First-principles data

At the DFT-r2SCAN level, Zn [Fm-3m] (remark: doubtful) shows a Fermi velocity averaged over the Fermi surface of 14.21 10⁵ m/s and a ΔE vs. HCP of 43.36 meV/atom. According to MS-B86bl, Ti<sub>3</sub>Si [Pm-3m, no. 221] (remark: doubtful) has a Fermi velocity averaged over the Fermi surface of 2.142 10⁵ m/s. At the OFR2 level, Zr2MoPd [Fm-3m] (remark: doubtful) shows a Fermi velocity averaged over the Fermi surface of 4.147 10⁵ m/s. At the DFT-PBEsol level, Pd3Au [Cmmm] (remark: doubtful) shows a Fermi velocity averaged over the Fermi surface of 2.760 10⁵ m/s. At the AM05 level, Zn<sub>2</sub>RuZr [P4/mmm, no. 123] (cell parameters taken from ZrRuAu<sub>2</sub>) (remark: doubtful) shows a Fermi velocity averaged over the Fermi surface of 4.291 10⁵ m/s. At the rev-vdW-DF2 level, SnCuAuZr [F-43m, no. 216] (remark: doubtful) shows a Fermi velocity averaged over the Fermi surface of 4.357 10⁵ m/s. At the DFT (LDA) level, iron monosilicide [Pm-3m, no. 221] (+1% isotropic strain within the (110) plane) (remark: doubtful) shows a Fermi velocity averaged over the Fermi surface of 1.723 10⁵ m/s. At the DFT (LDA) level, CdAgCa<sub>2</sub> [P4/mmm, no. 123] (remark: doubtful) shows a Fermi velocity averaged over the Fermi surface of 5.246 10⁵ m/s. At the DFT-r2SCAN level, PtCaAs [P-6m2, no. 187] (remark: doubtful) shows a Fermi velocity averaged over the Fermi surface of 6.428 10⁵ m/s. According to DFT-PBEsol, SnMg [P-6m2, no. 187] (remark: doubtful) has a Fermi velocity averaged over the Fermi surface of 12.49 10⁵ m/s. At the LDA (VWN) level, V2CuSi [P4/mmm] (on the lattice of V2CuAl) (remark: doubtful) shows a Fermi velocity averaged over the Fermi surface of 3.592 10⁵ m/s. According to DFT-r2SCAN, AuZrGe<sub>2</sub> [P4/mmm, no. 123] (remark: doubtful) has a Fermi velocity averaged over the Fermi surface of 6.400 10⁵ m/s. According to DFT-r2SCAN, PdAg2 [P-3m1] (remark: doubtful) has a Fermi velocity averaged over the Fermi surface of 8.354 10⁵ m/s. According to r²SCAN-L, Pt<sub>2</sub>W [I4/mmm, no. 139] (remark: doubtful) has a Fermi velocity averaged over the Fermi surface of 2.239 10⁵ m/s. At the DFT-PBEsol level, PbAu [P2<sub>1</sub>/m, no. 11] (remark: doubtful) shows a Fermi velocity averaged over the Fermi surface of 9.528 10⁵ m/s. According to LDA+SOC, YRhC2 [Amm2] (remark: doubtful) has a Fermi velocity averaged over the Fermi surface of 3.508 10⁵ m/s. According to DFT-r2SCAN, InSn<sub>2</sub>Au [P4/mmm, no. 123] (remark: doubtful) has a Fermi velocity averaged over the Fermi surface of 12.05 10⁵ m/s. At the DFT-PBEsol level, SnCGe2 [P-4m2] shows a Fermi velocity averaged over the Fermi surface of 5.640 10⁵ m/s. At the TM level, GaCoBa<sub>2</sub> [R3m, no. 160] (cell parameters taken from Ba<sub>2</sub>PtGa) (remark: doubtful) shows a Fermi velocity averaged over the Fermi surface of 1.782 10⁵ m/s. At the SG4 level, α-IrV [Cmmm, no. 65] (uniaxial [100] strain of -1.5%) shows a Fermi velocity averaged over the Fermi surface of 2.631 10⁵ m/s, a strain energy per atom of 2.725 meV/atom and a uniaxial stress (+ tensile, − compressive) of -4.559 GPa. At the WC level, LiCu3 [Pm-3m] (+1.2% shear strain between [110] and [001]) (remark: doubtful) shows a Fermi velocity averaged over the Fermi surface of 7.368 10⁵ m/s. According to DFT (LDA), tetrataenite (FeNi) (uniaxial [100] strain of -1.5%) (remark: doubtful) has a Fermi velocity averaged over the Fermi surface of 3.478 10⁵ m/s. At the DFT-PBEsol level, In<sub>2</sub>AgSb [Cm, no. 8] (remark: doubtful) shows a Fermi velocity averaged over the Fermi surface of 8.245 10⁵ m/s. According to optPBE-vdW, AgPdY<sub>2</sub> [P4/mmm, no. 123] (+2% isotropic strain within the (110) plane) (remark: doubtful) has a Fermi velocity averaged over the Fermi surface of 4.549 10⁵ m/s and a strain energy per atom of 5.984 meV/atom. At the SCAN+rVV10 level, YAl<sub>2</sub> [I4/mmm, no. 139] (remark: doubtful) shows a Fermi velocity averaged over the Fermi surface of 5.420 10⁵ m/s. At the DFT-PBEsol level, tin triphosphide [Pmm2, no. 25] (cell parameters taken from SnAs<sub>3</sub>) (remark: doubtful) shows a Fermi velocity averaged over the Fermi surface of 5.500 10⁵ m/s. At the DFT-PBEsol level, Ba2PtGa [R3m] (remark: doubtful) shows a Fermi velocity averaged over the Fermi surface of 2.581 10⁵ m/s. According to vdW-DF3-opt2, RhMoHfTa [P4mm, no. 99] (cell parameters taken from TaNbMoRh) (remark: doubtful) has a Fermi velocity averaged over the Fermi surface of 3.195 10⁵ m/s. According to optB88-vdW, Ru<sub>2</sub>NbTi [Fm-3m, no. 225] has a Fermi velocity averaged over the Fermi surface of 3.231 10⁵ m/s. According to DFT-PBEsol, D022 Ni<sub>3</sub>V [I4/mmm, no. 139] has a Fermi velocity averaged over the Fermi surface of 2.734 10⁵ m/s, a direction-averaged Drude plasma frequency of 3.869 eV, a Drude ħω_p (ab-plane component) of 3.871 eV, an intraband plasma frequency ω<sub>p</sub> (E ∥ c) of 3.866 eV, a product of resistivity and electron mean free path, averaged over directions of 11.66 10⁻¹⁶ Ω m² and a bulk resistivity × MFP, basal plane of 11.90 10⁻¹⁶ Ω m². According to SCAN, Cu3Au-type CdPt<sub>3</sub> (cell parameters taken from Pt<sub>3</sub>Ag) (remark: doubtful) has a Fermi velocity averaged over the Fermi surface of 4.384 10⁵ m/s. At the DFT-HSE06 level, Re2Al [I4/mmm] (remark: doubtful) shows a Fermi velocity averaged over the Fermi surface of 5.617 10⁵ m/s.